Simulation summary

Calculations on the reaction O-Ta(NMe2)4* + H2 → O-TaH(NMe2)3* + HNMe2 (co-reactant's ligand exchange; following O-H* + Ta(NMe2)5 → O-Ta(NMe2)4* + HNMe2; the grafted Ta is bonded to one O of the surface) on α-cristobalite SiO2(101) surface with 4.9 single silanol groups/nm² (A_cell = 1.63 nm²) with r2SCAN+rVV10 yield a H-N distance at the transition state (a bond that the reaction forms) of 1.40 Å, a Ta-H distance at the transition state (a bond that the reaction forms) of 2.10 Å, a H-H distance at the transition state (a bond that the reaction breaks) of 0.98 Å, a Ta-N distance at the transition state (a bond that the reaction breaks) of 2.16 Å and a lower bound on the transition state's imaginary frequency of 973 cm-1.